First-principles data

According to r2SCAN+rVV10, polar orthorhombic (Pca21) Hf0.5Zr0.5O2 with Y on 12.5% of the cation sites and compensating vacancies on 3.12% of the O sites (stress-free, one quasi-random Hf14Zr14Y4O62 cell, single domain, axis 1 the long one and 3 along the polarization as counted from fluorite) has a clamped-ion elastic stiffness constant c33 of 424 GPa.